DFT results

[HISS] near-interface O vacancy in GeO₂/Ge(110), 0.6 Å into the amorphous GeO2 from interface 1, at a site bonded to 2 Ge (remark: one site in one model; shallow levels aren't counted): stable charge across the gap of Ge = 0.00 e